Calculated properties

the gas-phase dissociative ionization e⁻ + Co(NMe2)2 → Co(NMe2) + NMe2⁺ + 2 e⁻ was studied in B2GP-PLYP-D3(BJ)//ωB97X-D3(BJ) (remark: not checked against measurements; a ground state's spin is unsure; the ion is taken intact, though it has a lower isomer), where its thermochemical threshold Eth(0 K) equals 11.99 eV.

the gas-phase EI fragmentation pathway COS + e⁻ → CO + S⁺ + 2e⁻ was studied in r²SCAN-D4//ωB97X-D3(BJ) (remark: not checked against measurements), where its thermochemical threshold Eth(0 K) equals 14.02 eV.

Within CCSD(T)//ωB97X-D3(BJ), the gas-phase ion-pair formation e⁻ + BMe(OMe)2 → BMe(OMe)⁺ + OCH3⁻ + e⁻ (remark: not checked against measurements) is found to have a thermochemical threshold Eth(0 K) of 9.98 eV.

the gas-phase dissociative ionization e⁻ + SiMe2Br2 → SiMe2Br⁺ + Br + 2 e⁻ was studied in CCSD(T)//ωB97X-D3(BJ) (remark: not checked against measurements), where its thermochemical threshold Eth(0 K) equals 10.84 eV.

Within PBE0-D3(BJ)//ωB97X-D3(BJ), the gas-phase dissociative electron attachment e⁻ + WOCl4(OMe2) → WCl4(OMe2)⁻ + O (remark: not checked against measurements) is found to have a thermochemical threshold Eth(0 K) of 3.94 eV.

the gas-phase EI fragmentation pathway MoOF2 + e⁻ → MoF2 + O⁺ + 2e⁻ was studied in B2GP-PLYP-D3(BJ)//ωB97X-D3(BJ) (remark: not checked against measurements), where its thermochemical threshold Eth(0 K) equals 20.59 eV.

Within B2GP-PLYP-D3(BJ)//ωB97X-D3(BJ), the gas-phase dissociative electron attachment e⁻ + C2F3 → C2F2⁻ + F (parent molecule: trifluorovinyl radical) (remark: not checked against measurements) is found to have a thermochemical threshold Eth(0 K) of 2.51 eV.

Within B2GP-PLYP-D3(BJ)//ωB97X-D3(BJ), the gas-phase dissociative electron attachment e⁻ + GeH3Br → GeH2Br⁻ + H (remark: not checked against measurements) is found to have a thermochemical threshold Eth(0 K) of 1.08 eV.

Within ωB97M-V//ωB97X-D3(BJ), the gas-phase dissociative ionization e⁻ + Ge(vinyl)2 → Ge(vinyl) + C2H3⁺ + 2 e⁻ (remark: not checked against measurements) is found to have a thermochemical threshold Eth(0 K) of 11.68 eV.

Within ωB97M-V//ωB97X-D3(BJ), the gas-phase dissociative ionization e⁻ + Al(OEt)2 → Al(OEt) + OEt⁺ (rearranged) + 2 e⁻ (remark: not checked against measurements) is found to have a thermochemical threshold Eth(0 K) of 8.73 eV.

Within r²SCAN-D4//ωB97X-D3(BJ), the gas-phase dissociative ionization e⁻ + Fe(C4H6) → Fe + 1,3-C4H6⁺ + 2 e⁻ (ligand: butadiene) (remark: not checked against measurements) is found to have a thermochemical threshold Eth(0 K) of 10.21 eV.

Within ωB97M-V//ωB97X-D3(BJ), the gas-phase DEA pathway of Co(SiCl3)(CO) with Co(SiCl3)⁻ as the ionic fragment and CO as the neutral fragment (remark: not checked against measurements; a ground state's spin is unsure) is found to have a thermochemical threshold Eth(0 K) of -0.24 eV.

Within ωB97M-V//ωB97X-D3(BJ), the gas-phase dissociative electron attachment e⁻ + InH(NMe3) → InH⁻ + NMe3 (remark: not checked against measurements) is found to have a thermochemical threshold Eth(0 K) of 0.26 eV.

Within ωB97M-V//ωB97X-D3(BJ), the reaction CoH(CO)2(g) + e⁻ → CoH(CO)⁺(g) + CO(g) + 2e⁻ (remark: not checked against measurements; a ground state's spin is unsure) is found to have a thermochemical threshold Eth(0 K) of 8.90 eV.

the gas-phase DEA reaction SiFCl3 + e⁻ → SiFCl2⁻ + Cl was studied in r²SCAN-D4//ωB97X-D3(BJ) (remark: not checked against measurements), where its thermochemical threshold Eth(0 K) equals 2.11 eV.

Within ωB97M-V//ωB97X-D3(BJ), the gas-phase dissociative electron attachment e⁻ + HfF4(thf) → HfF3(thf) + F⁻ (thf: tetrahydrofuran) (remark: not checked against measurements) is found to have a thermochemical threshold Eth(0 K) of 3.70 eV.